We ran DFT-r2SCAN on ordered Na<sub>0.5</sub>Li<sub>0.5</sub>ScF<sub>4</sub> (space group #65) and found that its mean Bader charge (Na) is 0.90 e, its mean Bader charge (Li) is 0.93 e, its mean Bader charge (Sc) is 2.25 e and its mean Bader charge (F) is -0.79 e. We ran DFT-r2SCAN on LaAuGe<sub>2</sub> (space group #63) and found that its reflectance (450 nm) is 50 %, its reflectance (550 nm) is 54 %, its reflectance (633 nm) is 56 % and its reflectance (650 nm) is 56 %.